an Ru atom inserted into amorphous TeO2 (charge state +2, E_F at midgap, averaged over the lowest-energy site of each cell) was studied in r2SCAN+rVV10 on r2SCAN geometries (remark: not checked against measurements; a learned potential made the glass), where its E_sol (ref. bulk Ru) equals 1.37 eV and its solution energy with a gas-phase Ru atom as reference equals -5.30 eV.
Pt on Ni's site in Ni2Si (Pnma) (the lowest of the inequivalent sites, rich limits set by the pure elements or spontaneous vacancies, ignoring other compounds) was studied in RPBE on r2SCAN geometries (remark: not checked against measurements), where its Pt impurity formation energy in the Ni-rich limit, referenced to bulk Pt equals 0.05 eV and its Pt impurity formation energy in the Si-rich limit, referenced to bulk Pt equals -0.72 eV.
Within RPBE on r2SCAN geometries, cadmium replacing zirconium (Cd(Zr)) in zirconium carbide (Fm-3m, No. 225) (chemical-potential range limited by precipitation of the pure elements or by vacancies forming spontaneously, without other compounds as competing phases) (remark: not checked against measurements) is found to have a Cd impurity formation energy in the Zr-rich limit, referenced to bulk Cd of 5.81 eV and a Cd impurity formation energy in the C-rich limit, referenced to bulk Cd of 4.94 eV.
an extra Li atom in amorphous Ta40W35Si25 (relaxed from the largest voids, mean over sites) was studied in r²SCAN (remark: not checked against measurements; a learned potential made the glass; the glass settled further at some sites), where its E_sol (ref. bulk Li) equals 0.86 eV.
Within PBEsol on r2SCAN geometries, an extra Rh atom in phosphosilicate glass with one P to eight Si (charge +2, Fermi level at mid-gap, mean over cells' lowest sites) (remark: not checked against measurements; the glass is a bond-switching model) is found to have an E_sol (ref. bulk Rh) of 5.99 eV and a solution energy with a gas-phase Rh atom as reference of -0.69 eV.
Cd on Ni's site in Ni3Si (Pm-3m) (rich limits set by the pure elements or spontaneous vacancies, ignoring other compounds) was studied in PBEsol on r2SCAN geometries (remark: not checked against measurements), where its Cd impurity formation energy in the Ni-rich limit, referenced to bulk Cd equals 2.05 eV and its Cd impurity formation energy in the Si-rich limit, referenced to bulk Cd equals 1.34 eV.
Within PBEsol on r2SCAN geometries, iron replacing silicon (Fe(Si)) in nickel disilicide (Fm-3m, No. 225) (chemical-potential range limited by precipitation of the pure elements or by vacancies forming spontaneously, without other compounds as competing phases) (remark: not checked against measurements) is found to have a Fe impurity formation energy in the Ni-rich limit, referenced to bulk Fe of -0.38 eV and a Fe impurity formation energy in the Si-rich limit, referenced to bulk Fe of 0.30 eV.
Within r2SCAN+rVV10 on rescaled r2SCAN geometries, chlorine trapped by the oxygen vacancy in ruthenium dioxide (P42/mnm, No. 136) (Cl coordination: 3 Ru + 5 O, vacancy E_f included, Cl ref.: HCl with H2 evolved, O ref.: pure element) (remark: not checked against measurements; run without spin, though r2SCAN would give the crystal moments) is found to have a heat of solution without zero-point correction of 3.67 eV and a zero-point-corrected dissolution energy (zero-point term from r²SCAN) of 3.69 eV.
Within r2SCAN+rVV10 on r2SCAN geometries, an extra Ni atom in organosilicate glass (SiCOH) with one methyl group to three Si (charge +1, Fermi level at mid-gap, mean over cells' lowest sites) (remark: not checked against measurements; the glass is a bond-switching model) is found to have an E_sol (ref. bulk Ni) of 2.62 eV and a solution energy with a gas-phase Ni atom as reference of -2.22 eV.
One CO molecule in glassy TiSi2O6 (lowest-energy site in one cell, centered 3.06 Å from the nearest atom of the pristine glass, shortest contact C–O 2.88 Å) was studied in rev-vdW-DF2 on r2SCAN+rVV10 geometries (remark: not checked against measurements; a learned potential made the glass), where its incorporation energy relative to the isolated gas species (negative if bound) equals -0.27 eV.
Tin replacing niobium (Sn(Nb)) in niobium trialuminide (I4/mmm, No. 139) was studied in r²SCAN (remark: not checked against measurements), where its solution energy of Sn relative to bulk Sn and bulk Nb equals 5.02 eV.
Within PBEsol on r2SCAN geometries, tantalum replacing silicon (Ta(Si)) in zirconium disilicide (Cmcm, No. 63) (most stable of the symmetry-inequivalent sites) (remark: not checked against measurements) is found to have a solution energy of Ta relative to bulk Ta and bulk Si of 1.87 eV.
Within RPBE on r2SCAN geometries, Cr on W's site in WC (P-6m2) (rich limits set by the pure elements or spontaneous vacancies, ignoring other compounds) (remark: not checked against measurements) is found to have a Cr impurity formation energy in the W-rich limit, referenced to bulk Cr of 0.72 eV and a Cr impurity formation energy in the C-rich limit, referenced to bulk Cr of 0.32 eV.
Within RPBE on rescaled r2SCAN geometries, helium trapped by the ruthenium vacancy in Ru2Al3 (I4/mmm, No. 139) (9 Al and 5 Ru around He, counting the energy to form the vacancy, He dissolved from its own gas, removed Ru placed in a pure Ru reservoir) (remark: not checked against measurements) is found to have a heat of solution without zero-point correction of 3.91 eV and a zero-point-corrected dissolution energy (zero-point term from r²SCAN) of 4.00 eV.
Within optB86b-vdW on r2SCAN geometries, scandium replacing silicon (Sc(Si)) in titanium disilicide (Cmcm, No. 63) (lowest-energy inequivalent site, rich limits bounded by the elemental phases or spontaneous vacancy formation, competing compounds not considered) (remark: not checked against measurements) is found to have a Sc impurity formation energy in the Ti-rich limit, referenced to bulk Sc of -0.28 eV and a Sc impurity formation energy in the Si-rich limit, referenced to bulk Sc of 0.57 eV.
Within PBEsol on r2SCAN geometries, an interstitial germanium atom (Ge(i)) in zirconium diboride (P6/mmm, No. 191) (remark: not checked against measurements; may not be converged with the cell's size; it pushes an atom of B off its site) is found to have a dissolution energy of Ge, referenced to bulk Ge of 8.50 eV.
Y on Ta's site in Ta4N5 (I4/m) (rich limits set by the pure elements or spontaneous vacancies, ignoring other compounds) was studied in PBEsol on r2SCAN geometries (remark: not checked against measurements), where its Y impurity formation energy in the Ta-rich limit, referenced to bulk Y equals -0.06 eV and its Y impurity formation energy in the N-rich limit, referenced to bulk Y equals -2.89 eV.
Helium trapped by the iridium vacancy in IrAl (Pm-3m, No. 221) (8 Al and 6 Ir around He, counting the energy to form the vacancy, He dissolved from its own gas, removed Ir placed in a pure Ir reservoir) was studied in PBEsol on rescaled r2SCAN geometries (remark: not checked against measurements; the real crystal is probably full of vacancies, unlike this ideal one), where its heat of solution without zero-point correction equals 2.08 eV and its zero-point-corrected dissolution energy (zero-point term from r²SCAN) equals 2.18 eV.
Within r2SCAN on r2SCAN+rVV10 geometries, one Cl2 molecule in organosilicate glass (SiCOH) with CH3/Si = 1 (Si22C22O33H66 model) (lowest-energy site in one cell, centered 2.36 Å from the nearest atom of the pristine glass, shortest contact Cl–H 2.66 Å) (remark: not checked against measurements; the glass is a bond-switching model; for the intact gas, which may also react with the glass) is found to have an incorporation energy relative to the isolated gas species (negative if bound) of -0.13 eV.
Cadmium replacing palladium (Cd(Pd)) in palladium silicide (P-62m, No. 189) (lowest-energy inequivalent site, rich limits bounded by the elemental phases or spontaneous vacancy formation, competing compounds not considered) was studied in r²SCAN (remark: not checked against measurements), where its Cd impurity formation energy in the Pd-rich limit, referenced to bulk Cd equals 1.06 eV and its Cd impurity formation energy in the Si-rich limit, referenced to bulk Cd equals 0.02 eV.
an Li atom inserted into amorphous TiSi (largest interstitial voids as initial sites, relaxed, arithmetic mean over sites) was studied in PBEsol on r2SCAN geometries (remark: not checked against measurements; a learned potential made the glass), where its E_sol (ref. bulk Li) equals 0.51 eV.
an added Ga atom in a-SiCN:H (H content 21 at.%) (charge state +3, E_F at midgap, averaged over the lowest-energy site of each cell) was studied in HSE06 on r2SCAN geometries (remark: not checked against measurements; the glass is a bond-switching model; the guest binds to a flaw of the glass in some cells; the glass settled further in some cells), where its solution energy with a gas-phase Ga atom as reference equals 0.45 eV.
an Pt atom inserted into amorphous Ta75Si25 (largest interstitial voids as initial sites, relaxed, arithmetic mean over sites) was studied in PBEsol on r2SCAN geometries (remark: not checked against measurements; a learned potential made the glass), where its E_sol (ref. bulk Pt) equals -0.11 eV.
Boron trapped by the aluminum vacancy in TiAlN2 (I41/amd, No. 141) (B coordinated by 3 N, one Ti_Al antisite, vacancy formation included, B referenced to α-rhombohedral B, removed Al referenced to elemental Al) was studied in PBEsol on rescaled r2SCAN geometries (remark: not checked against measurements), where its heat of solution without zero-point correction equals 2.52 eV.
an Li atom inserted into amorphous W4N (largest interstitial voids as initial sites, relaxed, arithmetic mean over sites) was studied in RPBE on r2SCAN geometries (remark: not checked against measurements; a learned potential made the glass), where its E_sol (ref. bulk Li) equals 0.25 eV.
Within optB86b-vdW on r2SCAN geometries, vanadium replacing molybdenum in Mo3Al (Pm-3n, No. 223) (chemical-potential range limited by precipitation of the pure elements or by vacancies forming spontaneously, without other compounds as competing phases) (remark: not checked against measurements) is found to have a V impurity formation energy in the Mo-rich limit, referenced to bulk V of -0.15 eV and a V impurity formation energy in the Al-rich limit, referenced to bulk V of -0.45 eV.
Copper replacing gold (Cu(Au)) in purple plague (Fm-3m, No. 225) was studied in PBEsol on r2SCAN geometries (remark: not checked against measurements), where its solution energy of Cu relative to bulk Cu and bulk Au equals 0.90 eV.
Within HSE06 on r2SCAN geometries, an added Pd atom in a-SiCN:H (H content 39 at.%) (q = 0, average of the lowest-energy sites of the cells) (remark: not checked against measurements; the glass is a bond-switching model) is found to have a solution energy with a gas-phase Pd atom as reference of -2.41 eV.
Within DD-PBE0 on r2SCAN geometries, an interstitial W atom in a-SiC:H with 42% H (charge state +3, E_F at midgap, averaged over the lowest-energy site of each cell) (remark: not checked against measurements; the glass is a bond-switching model; charge or spin leaves the guest in some cells) is found to have a solution energy with a gas-phase W atom as reference of 0.55 eV.
Within r²SCAN, antimony replacing tantalum (Sb(Ta)) in tantalum diboride (P6/mmm, No. 191) (remark: not checked against measurements; the ideal crystal is unstable in this method) is found to have a solution energy of Sb relative to bulk Sb and bulk Ta of 7.81 eV.
Within RPBE on r2SCAN geometries, an interstitial lithium atom (Li(i)) in vanadium aluminum carbide (P63/mmc, No. 194) (remark: not checked against measurements) is found to have a dissolution energy of Li, referenced to bulk Li of 2.60 eV.
Within PBEsol on r2SCAN geometries, V on Ta's site in Ta5N6 (P63/mcm) (the lowest of the inequivalent sites) (remark: not checked against measurements) is found to have a solution energy of V relative to bulk V and bulk Ta of -0.05 eV.